Computed values

the surface reaction hfac(ads) + N2H4(ads) → Hhfac(ads) + NH2NH(ads) on Rh(100) (Hhfac: hexafluoroacetylacetone (enol), hfac: hexafluoroacetylacetonate) was studied in harmonic transition-state theory on rev-vdW-DF2 (remark: this method missed its lab check on barriers; a lower minimum lies just before the saddle), where its log10(kf/s⁻¹) at 200 °C, per site at unit coverages equals 12.1, its log10(kf/s⁻¹) at 300 °C, per site at unit coverages equals 12.1 and its log10(kf/s⁻¹) at 400 °C, per site at unit coverages equals 12.1.